Calculated properties

compound	case	functional	remark	result
S-decorated Σ9 (114)[11̄0] symmetric tilt grain boundary in bcc W	GB solute coverage = 1.17 atoms nm⁻²	RPBE	the same calculation in r2SCAN missed its lab check	min. E_seg, E(most stable segregation site) − E(most stable site in bulk W) -3.22 eV
O diffusion along the W(110)/N-terminated TiN(111) coincidence interface	14:13 supercell match, relative rotation 0.8°, with the strain (0.8% and -2.2%) applied to TiN	RPBE	the same calculation in r2SCAN missed its lab check; an idealized interface	ΔE_seg (reference: most stable solute site in bulk W, negative = segregation favored) -2.54 eV